SrCaPt₆Al₄ (P6/mmm) by PET-MAD-S 1.6 (machine-learned potential) => elastic constant C44 73.42 GPa, Voigt-Reuss-Hill Poisson ratio ν_VRH 0.243, longitudinal acoustic velocity (polycrystalline average) 4.664 km s⁻¹, transverse acoustic velocity vT in polycrystalline form 2.717 km s⁻¹, ΘD (elastic) 342.4 K
Ta₂Co₈NiGa (P3m1) by MACE-MPA-0 (machine-learned potential) => elastic constant C44 50.79 GPa, Voigt-Reuss-Hill Poisson ratio ν_VRH 0.356, longitudinal acoustic velocity (polycrystalline average) 5.154 km s⁻¹, transverse acoustic velocity vT in polycrystalline form 2.437 km s⁻¹, ΘD (elastic) 353.9 K
In₃Ga₄Sb₄As₃ (R3m) by SevenNet-l3i5 (machine-learned potential) => elastic constant C44 15.38 GPa, Voigt-Reuss-Hill Poisson ratio ν_VRH 0.307, empirical Vickers hardness estimate 2.579 GPa, longitudinal acoustic velocity (polycrystalline average) 3.406 km s⁻¹, transverse acoustic velocity vT in polycrystalline form 1.796 km s⁻¹, ΘD (elastic) 192.6 K
TaPd₂In (P4/mmm), lattice fixed to that of ZrPd₂In by GGA-PBEsol => elastic constant C44 29.38 GPa